DFT results

- Li3BaYMg2Sb4 (P3m1), (0001) surface: DFT (r2SCAN) γ_surf 0.39 J/m^2
- Mn2SbTe (P-6m2): DFT (r2SCAN) crystal density 6.37 g cm⁻³, energy above the convex hull of competing phases 108 meV/atom, energy of cohesion 3.13 eV per atom, DOS at EF 0.32 per eV per atom
- molybdenum trioxide (Pmc2_1): r2SCAN+U incompressibility 34 GPa
- Na5NiO4 (Pbca): r2SCAN+U ΔEf -1.40 eV per atom